Simulation summary

Calculations on tin cadmium zinc oxide (SnCdZn2O4) (P3m1, trigonal) with PBEsol+D3(BJ) yield a N(E) within ~0.2 eV of EF of 0.083 states/eV per atom.
Calculations on TiNi3 intermetallic (P63/mmc, hexagonal) with PBEsol yield a N(E) within ~0.2 eV of EF of 0.323 states/eV per atom.
With HSE06, we obtain for Ti4InN2S (P-6m2, hexagonal) (biaxial ε∥ = -2.4%, (11-20) plane) a N(E) within ~0.2 eV of EF of 0.379 states/eV per atom, an energy difference ΔE with respect to the unstrained lattice of 18.21 meV per atom and an average in-plane stress (tensile positive) of -9.701 GPa.
With r2SCAN+SOC, we obtain for barium iridium oxide (Ba2IrO6) (Fm-3m, cubic) (biaxial ε∥ = +1.5%, (110) plane) a N(E) within ~0.2 eV of EF of 0.623 states/eV per atom, an energy difference ΔE with respect to the unstrained lattice of 2.120 meV per atom and an average in-plane stress (tensile positive) of 1.468 GPa.